Calculations on monoclinic (P21/c) ZrO2 with Al on 3.12% of the cation sites, Y on 3.12% of the cation sites and compensating vacancies on 1.56% of the O sites (stress-free, one quasi-random Zr30AlYO63 cell) with HSE06 (remark: not checked against measurements) yield an average ion-clamped dielectric constant ε∞ of 4.44.
With PBEsol, we obtain for tetragonal (P42/nmc) HfO2 with Bi on 12.5% of the cation sites and compensating vacancies on 3.12% of the O sites (stress-free, one quasi-random Hf28Bi4O62 cell) (remark: not checked against measurements; the tetragonal cell is distorted, and is tetragonal only on average) an average ion-clamped dielectric constant ε∞ of 5.42.
Calculations on Er-doped polar orthorhombic Hf₀.₅Zr₀.₅O₂ (Pca2₁) with Er on 12.5% of cation sites and charge-compensating vacancies on 3.12% of O sites (zero external stress, random alloy modelled by one Hf₁₄Zr₁₄Er₄O₆₂ SQS) with PBEsol (remark: not checked against measurements) yield an average ion-clamped dielectric constant ε∞ of 5.15.
With r2SCAN+rVV10, we obtain for P42/nmc-phase Hf₀.₅Zr₀.₅O₂ whose cation sites are 6.25% Er and whose O sites are 1.56% vacant, the vacancies compensating the dopant (εxx = εyy = -2% referred to the polar phase's (111) plane, this phase's own lowest-energy orientation, one SQS realization, Hf₁₅Zr₁₅Er₂O₆₃) (remark: not checked against measurements; the tetragonal cell is distorted, and is tetragonal only on average) an average ion-clamped dielectric constant ε∞ of 4.84.
Calculations on La/Ta co-doped tetragonal Hf₀.₅Zr₀.₅O₂ (P42/nmc) with 12.5% La and 12.5% Ta on the cation sites (zero external stress, random alloy modelled by one Hf₁₂Zr₁₂La₄Ta₄O₆₄ SQS) with HSE06 (remark: not checked against measurements; the tetragonal cell is distorted, and is tetragonal only on average) yield an average ion-clamped dielectric constant ε∞ of 4.53.
With LDA, we obtain for polar orthorhombic (Pca21) HfO2 with Eu on 6.25% of the cation sites and compensating vacancies on 1.56% of the O sites (stress-free, one quasi-random Hf30Eu2O63 cell) (remark: not checked against measurements) an average ion-clamped dielectric constant ε∞ of 5.11.
With LDA, we obtain for t-phase ZrO₂ (space group P42/nmc) (coherent with the (101) plane of the polar phase at -3% biaxial strain, in its own most stable orientation) (remark: not checked against measurements) an average ion-clamped dielectric constant ε∞ of 5.60.
Calculations on Ta,N-codoped polar orthorhombic Hf₀.₅Zr₀.₅O₂ (Pca2₁) with Ta on 6.25% of cation sites and N on 3.12% of anion sites (zero external stress, random alloy modelled by one Hf₁₅Zr₁₅Ta₂O₆₂N₂ SQS) with PBEsol (remark: not checked against measurements) yield an average ion-clamped dielectric constant ε∞ of 5.51.
Calculations on tetragonal (P42/nmc) HfO2 with Ti on 18.8% of the cation sites (stress-free, one quasi-random Hf26Ti6O64 cell) with LDA (remark: not checked against measurements; the tetragonal cell is distorted, and is tetragonal only on average; the cell is held, and may deform if free) yield an average ion-clamped dielectric constant ε∞ of 5.51.
With LDA, we obtain for P42/nmc-phase ZrO₂ whose cation sites are 6.25% Co and whose O sites are 3.12% vacant, the vacancies compensating the dopant (zero external stress, random alloy modelled by one Zr₃₀Co₂O₆₂ SQS) (remark: not checked against measurements) an average ion-clamped dielectric constant ε∞ of 5.64.
Calculations on tetragonal (P42/nmc) ZrO2 with Lu on 3.12% of the cation sites and Ta on 3.12% of the cation sites (stress-free, one quasi-random Zr30LuTaO64 cell) with r2SCAN+rVV10 (remark: not checked against measurements) yield an average ion-clamped dielectric constant ε∞ of 5.09.
With r2SCAN+rVV10, we obtain for P42/nmc-phase ZrO₂ whose cation sites are 18.8% Cr and whose O sites are 4.69% vacant, the vacancies compensating the dopant (zero external stress, random alloy modelled by one Zr₂₆Cr₆O₆₁ SQS) (remark: not checked against measurements; the tetragonal cell is distorted, and is tetragonal only on average) an average ion-clamped dielectric constant ε∞ of 5.20.
Calculations on monoclinic (P21/c) HfO₂ with Gd on 12.5% and Si on 6.25% of cation sites and compensating vacancies on 3.12% of O sites (zero external stress, random alloy modelled by one Hf₂₆Gd₄Si₂O₆₂ SQS) with HSE06 (remark: not checked against measurements) yield an average ion-clamped dielectric constant ε∞ of 4.04.
With PBEsol, we obtain for polar orthorhombic (Pca21) ZrO₂ with Gd on 6.25% of the cation sites and Ta on 6.25% of the cation sites (zero external stress, random alloy modelled by one Zr₂₈Gd₂Ta₂O₆₄ SQS) (remark: not checked against measurements) an average ion-clamped dielectric constant ε∞ of 5.52.
Calculations on the monoclinic P21/c phase of Hf₀.₅Zr₀.₅O₂ with 12.5% substitutional V on the cation sublattice, compensated by vacancies on 3.12% of the same sublattice (zero external stress, random alloy modelled by one Zr₁₄Hf₁₃V₄O₆₄ SQS) with r2SCAN+rVV10 (remark: not checked against measurements) yield an average ion-clamped dielectric constant ε∞ of 4.98.
With r2SCAN+rVV10, we obtain for Pca2₁ Hf₀.₅Zr₀.₅O₂ with 3.12% Ge on the cation sites (zero external stress, random alloy modelled by one Zr₁₆Hf₁₅GeO₆₄ SQS) (remark: not checked against measurements) an average ion-clamped dielectric constant ε∞ of 4.88.
With LDA, we obtain for P42/nmc-phase ZrO₂ whose cation sites are 3.12% Zn and whose O sites are 1.56% vacant, the vacancies compensating the dopant (εxx = εyy = +2% referred to the polar phase's (111) plane, this phase's own lowest-energy orientation, one SQS realization, Zr₃₁ZnO₆₃) (remark: not checked against measurements; the tetragonal cell is distorted, and is tetragonal only on average) an average ion-clamped dielectric constant ε∞ of 5.46.
With r2SCAN+rVV10, we obtain for polar orthorhombic (Pca21) ZrO₂ with Ga on 3.12% of the cation sites and Ta on 3.12% of the cation sites (zero external stress, random alloy modelled by one Zr₃₀GaTaO₆₄ SQS) (remark: not checked against measurements) an average ion-clamped dielectric constant ε∞ of 5.06.
With r2SCAN+rVV10, we obtain for tetragonal (P42/nmc) Hf0.75Zr0.25O2 with Sr on 6.25% of the cation sites and compensating vacancies on 3.12% of the O sites (stress-free, one quasi-random Hf23Zr7Sr2O62 cell) (remark: not checked against measurements; the tetragonal cell is distorted, and is tetragonal only on average) an average ion-clamped dielectric constant ε∞ of 4.71.
Calculations on Pca2_1 ZrO₂:(Gd,Ga) with 6.25% Gd and 6.25% Ga on the cation sublattice and 3.12% charge-compensating V_O on the O sublattice (zero external stress, random alloy modelled by one Zr₂₈Gd₂Ga₂O₆₂ SQS) with HSE06 (remark: not checked against measurements) yield an average ion-clamped dielectric constant ε∞ of 4.52.
Calculations on germanium-doped tetragonal-phase Hf₀.₅Zr₀.₅O₂ (P42/nmc), doping level 6.25% of cation sites (εxx = εyy = +1% referred to the polar phase's (111) plane, this phase's own lowest-energy orientation, one SQS realization, Hf₁₅Zr₁₅Ge₂O₆₄) with r2SCAN+rVV10 (remark: not checked against measurements; the tetragonal cell is distorted, and is tetragonal only on average) yield an average ion-clamped dielectric constant ε∞ of 4.84.
With HSE06, we obtain for tetragonal (P42/nmc) HfO2 with Ce on 12.5% of the cation sites, with the dopants clustered on neighbouring sites (stress-free, Hf28Ce4O64 cell) (remark: not checked against measurements; the tetragonal cell is distorted, and is tetragonal only on average; the cell is held, and may deform if free) an average ion-clamped dielectric constant ε∞ of 4.55.
Calculations on Ge/Ti co-doped tetragonal Hf₀.₅Zr₀.₅O₂ (P42/nmc) with 3.12% Ge and 3.12% Ti on the cation sites (zero external stress, random alloy modelled by one Hf₁₅Zr₁₅GeTiO₆₄ SQS) with PBEsol (remark: not checked against measurements; the cell is held, and may deform if free) yield an average ion-clamped dielectric constant ε∞ of 5.38.
With HSE06, we obtain for tin-doped tetragonal-phase Hf₀.₅Zr₀.₅O₂ (P42/nmc), doping level 12.5% of cation sites (zero external stress, random alloy modelled by one Hf₁₄Zr₁₄Sn₄O₆₄ SQS) (remark: not checked against measurements; the tetragonal cell is distorted, and is tetragonal only on average) an average ion-clamped dielectric constant ε∞ of 4.49.
With r2SCAN+rVV10, we obtain for monoclinic (P21/c) ZrO₂ with Y on 3.12% and Ga on 3.12% of cation sites and compensating vacancies on 1.56% of O sites (zero external stress, random alloy modelled by one Zr₃₀YGaO₆₃ SQS) (remark: not checked against measurements) an average ion-clamped dielectric constant ε∞ of 4.80.
With r²SCAN, we obtain for monoclinic Hf₀.₇₅Zr₀.₂₅O₂, space group P21/c, doped with barium (3.12% of cation sites) and containing 1.56% compensating oxygen vacancies (zero external stress, random alloy modelled by one Hf₂₃Zr₈BaO₆₃ SQS) (remark: not checked against measurements) an average ion-clamped dielectric constant ε∞ of 4.61.
With PBEsol, we obtain for Pca2_1 ZrO₂:(Y,Ge) with 12.5% Y and 6.25% Ge on the cation sublattice and 3.12% charge-compensating V_O on the O sublattice (zero external stress, random alloy modelled by one Zr₂₆Y₄Ge₂O₆₂ SQS) (remark: not checked against measurements) an average ion-clamped dielectric constant ε∞ of 5.24.
Calculations on polar orthorhombic (Pca21) HfO₂ with Ba on 3.12% of the cation sites and Nb on 6.25% of the cation sites (zero external stress, random alloy modelled by one Hf₂₉Nb₂BaO₆₄ SQS) with r²SCAN (remark: not checked against measurements) yield an average ion-clamped dielectric constant ε∞ of 4.82.
With PBEsol, we obtain for P42/nmc-phase ZrO₂ whose cation sites are 6.25% Fe and whose O sites are 1.56% vacant, the vacancies compensating the dopant (zero external stress, random alloy modelled by one Zr₃₀Fe₂O₆₃ SQS) (remark: not checked against measurements; the cell is held, and may deform if free) an average ion-clamped dielectric constant ε∞ of 5.70.
With PBEsol, we obtain for Pca2₁ Hf₀.₅Zr₀.₅O₂ with 6.25% Ge on the cation sites (zero external stress, random alloy modelled by one Hf₁₅Zr₁₅Ge₂O₆₄ SQS) (remark: not checked against measurements) an average ion-clamped dielectric constant ε∞ of 5.29.
Calculations on polar orthorhombic (Pca21) ZrO₂ with La on 6.25% of the cation sites and Mo on 3.12% of the cation sites (zero external stress, random alloy modelled by one Zr₂₉La₂MoO₆₄ SQS) with LDA (remark: not checked against measurements) yield an average ion-clamped dielectric constant ε∞ of 5.61.
With LDA, we obtain for tin-doped tetragonal-phase HfO₂ (P42/nmc), doping level 18.8% of cation sites (zero external stress, random alloy modelled by one Hf₂₆Sn₆O₆₄ SQS) (remark: not checked against measurements; the tetragonal cell is distorted, and is tetragonal only on average) an average ion-clamped dielectric constant ε∞ of 5.12.